Computed values

Compound	Symmetry	Case	Method	Remark	Result
clean AlN(000-1)-2×2 with Al adatoms	-	reaction Ga(C2H5)3(g) → Ga(C2H5)2* + C2H5* (dissociative adsorption; Ga(C2H5)2 goes to the N rest atom and C2H5 to the Al adatom) at an adatom and the nearest rest atom (bare Al and bare N), 1.00 nm² cell	HSE06-D3(BJ)//r2SCAN+rVV10	not checked against measurements	reactant adsorption energy (negative if bound) -3.39 eV; E$_{rxn}$ (product vs. separated reactants) -4.36 eV
Rh(CH$_{2}$CHCH$_{2}$)$_{2}$(CH$_{2}$CHCH)/RhSi(011) (MnP-type, Si-terminated, axes b < a < c)	-	-	rev-vdW-DF2	-	d(Rh_ads–Si_surf), shortest 2.56 Å; shortest rhodium-rhodium bond from adsorbate to surface 2.74 Å; d(C_ads–Si_surf), shortest 1.91 Å; d(C_ads–Rh_surf), shortest 2.08 Å; longest Rh–C bond in the adsorbed species 2.42 Å; r$_{max}$(C–C), adsorbate-internal bonds 1.53 Å
InGaZnO4	P2/m	vacancy of Ga next to interstitial H, with its cations ordered, net spin 1 μB at charge +1 and 0 μB at charge 0	HISS	one charge is never the lowest (negative U); from an extrapolated curve; such barriers missed their lab check, and real ones can be far lower	ΔE$_{b}$ for hole capture, q = 0 (classical, from potential energy curves along the configuration coordinate) 0.04 eV
YPdSi	Pmmn	r2SCAN structure, axes a < c < b	LAK + Boltzmann transport with a constant relaxation time	the same calculation in r2SCAN missed its lab check on Hall coefficients for a constant mean free path; a component's sign depends on the scattering that is assumed; so anisotropic that a polycrystal's value can lie far from the mean	ordinary R$_{H}$ (B ∥ a, B → 0, 295 K) 3.67 ×10⁻¹⁰ m³/C; ordinary low-field Hall coefficient R$_{H}$ for B ∥ b at 295 K (negative for electrons) 13.4 ×10⁻¹⁰ m³/C; 295 K low-field ordinary Hall coefficient (B along c, electrons negative, holes positive) 3.19 ×10⁻¹⁰ m³/C; orientationally averaged weak-field ordinary Hall coefficient at 295 K 6.75 ×10⁻¹⁰ m³/C
BaCd11	I41/amd	r2SCAN structure	r2SCAN + spin-orbit coupling	-	v$_{F}$ (Fermi-surface average) 8.38 ×10⁵ m/s
Si	Fd-3m	interstitial He at the extrinsic stacking fault on (111), charge 0, relative to its lowest site in the bulk	r2SCAN (VASP)	not checked against measurements	segregation energy at a site with 4 silicon neighbours, 0.4 Å from the fault centre 0.018 eV; segregation energy at a site with 6 silicon neighbours, 3.1 Å from the fault centre -0.345 eV
the first transition state in the aqueous cleavage of the Si-N bond of Si(NH2)3-N(SiH3)2 (a cluster model of silicon nitride) by OH⁻ with N(CH3)4⁺	-	3 further explicit waters, etchant at 1 mol/L, its parts already together, associative path; at this point: Si-O forms	B3LYP-D4/C-PCM	-	Si–N(leaving group) distance 1.790 Å; unsigned wavenumber of the imaginary mode 138 cm-1; d(Si–O) of the forming bond 2.527 Å; angle between the forming bond and the leaving-group bond 177 deg
a-SiO$_{2}$ on a-InGaZnO$_{4}$	-	Si atom (bonded to 4 O at 1.60 to 1.62 Å; 3.8 Å into the amorphous SiO2 from the interface) in a stack	HSE06	one small model of the interface	q$_{IAO}$(Si) in the ground state 1.84 e
monoclinic ZrO$_{2}$	-	$\mathrm{Mg_{Zr}}$ defect, charge -2, no free-carrier scattering, 1e20 defects/cm³, averaged over directions	r2SCAN + T-matrix and Boltzmann transport	this method missed its lab check on dopants that give free carriers; the host's anharmonic force constants fit less well than usual	lattice thermal conductivity κ$_{L}$ at room temperature in the mass-only approximation for defect scattering 10.4 W/m-K
reaction CH$_{3}$C* + O* → CH$_{2}$C* + OH* on the Ru(10$\bar{1}$5) surface	-	-	harmonic transition-state theory on r2SCAN+rVV10//rev-vdW-DF2	the same calculation in rev-vdW-DF2 missed its lab check on barriers	log10 of the forward reaction rate per site in s⁻¹ at unit coverages and 200 °C 0.4; log10 of the forward reaction rate per site in s⁻¹ at unit coverages and 300 °C 2.4; log10 of the forward reaction rate per site in s⁻¹ at unit coverages and 400 °C 3.9; log10 of the reverse reaction rate per site in s⁻¹ at unit coverages and 300 °C 1.6
CH4 adsorbed on hydroxylated rutile SnO2(110), with 4.7 terminal OH and 4.7 bridging OH per nm²	-	coverage 0.78 per nm², intact	r2SCAN+rVV10	-	surface deformation energy 0.00 eV; molecular deformation energy on adsorption 0.00 eV; E$_{int}$ between the deformed adsorbate and surface -0.17 eV; E$_{ads}$,nl (nonlocal dispersion part of the adsorption energy) -0.11 eV; ΔZPVE upon adsorption 0.03 eV; maximum harmonic frequency of the adsorbate 3144 cm-1
methylated amorphous SiO2 (a model of SiOCH), with 2.8 Si-CH3 and 1.4 OH per nm²	-	reaction O-H* + MoO2Br2 → O-MoO2Br* + HBr, 1.45 nm² cell	r2SCAN+rVV10	this method missed its lab check on barriers; one patch of a glass that a learned potential made; the slab may have a lower form	activation energy E$_{a}$ referenced to the adsorbed state 0.87 eV; E$_{TS}$ relative to the separated reactants 0.17 eV
1T-PtSe$_{2}$ monolayer, free-standing, with one top-side Se point vacancy and one Ir atom	-	-	RPBE on r2SCAN+rVV10 geometries	the same calculation in r2SCAN+rVV10 missed its lab check	maximum binding energy over all sites, relative to the free atom (positive = bound) 4.43 eV; lowest-energy-site energy with respect to an adatom on the pristine monolayer -1.27 eV
gaseous TaEt	-	name: ethyltantalum	r2SCAN-D4//ωB97X-D3(BJ)	not checked against measurements	VIE 6.47 eV; adiabatic ionization energy (AIE) including structural rearrangement of the cation 6.27 eV; vertical electron affinity EA_v 0.64 eV; EA (adiabatic) 0.71 eV; first VDE of the corresponding monoanion 0.65 eV
beta-Si$_{3}$N$_{4}$	P6$_{3}$/m	$\mathrm{Sb_{N}}$ defect, charge -1, spin 1/2, on the N site with 3 Si at a mean 1.74 Å, about Cs symmetry, nucleus: Si with 4 N at 1.68 to 1.75 Å, 3.1 Å from the atom with the most spin, mean of 2 alike	PBEsol on HSE06 geometries	this charge is never the stable one	net unpaired spin inside the atomic Voronoi polyhedron 0.031 electrons
fluorinated m-HfO$_{2}$($\bar{1}$11) at a coverage of 18.3 F atoms nm⁻²	-	C atom (in CH3; bonded to 3 H, and to Hf of the surface) of reacted InMe3 (split into C2H6In (on F) and CH3 (on Hf)), coverage 0.76 per nm²	PBEsol ΔSCF on r2SCAN+rVV10 geometries	not checked against measurements; the surface is metastable, as it has a lower form; other products may be lower	C 1s binding energy shift with respect to C bound to 3 H and one In in gaseous trimethylindium 0.62 eV
a-Al$_{2}$O$_{3}$ on a-In$_{3}$GaZn$_{2}$O$_{8}$	-	O vacancy with added NH (charge 0; 1.1 Å into the amorphous In3GaZn2O8 from the interface; nearest its centre are N at 0.5 Å, H at 0.5 Å and Ga at 2.1 Å) in a stack	PBEsol on HSE06 geometries	atoms' shifts narrowly missed their lab check; one small model of the interface	defect-induced Ga 2p core-level binding-energy shift without final-state effects, for an individual atom 3.4 Å from the defect centre 0.12 eV; defect-induced O 1s core-level binding-energy shift without final-state effects, for an individual atom 3.5 Å from the defect centre -0.07 eV; defect-induced Zn 2p core-level binding-energy shift without final-state effects, for an individual atom 3.5 Å from the defect centre 0.00 eV; defect-induced O 1s core-level binding-energy shift without final-state effects, for an individual atom 3.7 Å from the defect centre -0.02 eV; defect-induced In 3d core-level binding-energy shift without final-state effects, for an individual atom 3.7 Å from the defect centre 0.04 eV
amorphous In-Zn oxide (In:Zn = 1:1)	-	In atom (bonded to 6 O; 3.89 Å from the defect) at interstitial H (charge -1; as H on metal; nearest metals In at 1.7 Å, In at 1.9 Å, In at 2.7 Å, In at 2.8 Å and In at 3.4 Å)	r2SCAN	not checked against measurements; a learned potential made the glass; usually not the lowest form at this charge; without the cell's charged background, about 0.2 eV higher per unit of positive charge; with the core hole its sign may differ	initial-state In 1s core-level binding energy shift relative to the In average in the defect-free film -0.23 eV; initial-state chemical shift of the In 1s XPS binding energy from the same atom's defect-free value 0.01 eV
splitting of Al(CH$_{3}$)$_{3}$* into Al(CH$_{3}$)$_{2}$* and CH$_{3}$* on the Al$_{3}$Ta(110) surface with aluminum as the outermost layer	-	-	rev-vdW-DF2	the saddle is mainly another motion than the bond's breaking	Al-C bond length in the transition state (breaking bond) 3.39 Å; magnitude of the imaginary frequency at the transition state in the rigid-slab approximation 66 cm-1; net adsorbate charge at the transition state from Bader analysis -0.82 e; ZPE difference between transition state and initial state -0.02 eV
Sn(NMe2)4 adsorbed on a free monolayer of MoS2, with one top S in 16 missing	-	coverage 0.72 per nm², intact	r2SCAN+rVV10	not checked against measurements	E$_{slab}$+ads − E$_{slab}$ − E$_{ads}$,free -0.79 eV
CH3C(CH)N adsorbed on Co(0001)	-	-	r2SCAN+rVV10//rev-vdW-DF2	the same calculation in rev-vdW-DF2 missed its lab check	formation energy w.r.t. CH$_{4}$(g) + NH$_{3}$(g) + H$_{2}$(g) 3.21 eV
pre-reaction complex of the gas-phase ligand exchange GeCl$_{4}$ + Al(C$_{2}$H$_{5}$)$_{3}$ → GeCl$_{3}$CH$_{2}$CH$_{3}$ + Al(C$_{2}$H$_{5}$)$_{2}$Cl	-	singlet	r2SCAN-D4//ωB97X-D3(BJ)	not checked against measurements	ΔH_298 with respect to the isolated reactants -20.1 kJ/mol
(110)-stacked superlattice of perovskite-structured SrTiO$_{3}$ and BaZrO$_{3}$	-	1 and 1 cation planes in turn, stress-free, space group Fmm2, pseudocubic axes a ≤ b, single domain at 0 K and fixed strain	PBEsol	the same calculation in r2SCAN+rVV10 missed its lab check; the cell is polar, so this may be a frozen ferroelectric's response; omits the quantum motion that keeps real SrTiO3 non-polar	secant permittivity along the layer normal between ±1 MV/cm 62.6; ΔP$_{⊥}$ at an out-of-plane field of 1 MV/cm 5.45 μC cm⁻²; energy storage density at 1 MV/cm perpendicular to the layers 2.71 J/cm³
freestanding (110)-oriented rutile GeO$_{2}$ (P42/mnm) film 4 cation layers thick	-	2×1 cell, with 4 H2O taken up on each face per 36 Å² cell	r2SCAN+rVV10	the same calculation in HSE06 missed its lab check; some molecules are loosely bound and turn easily; sensitive to the arrangement of H; the k-mesh can miss a band edge	mean bulk-based ionization potential (IP) of the top and bottom surfaces 6.33 eV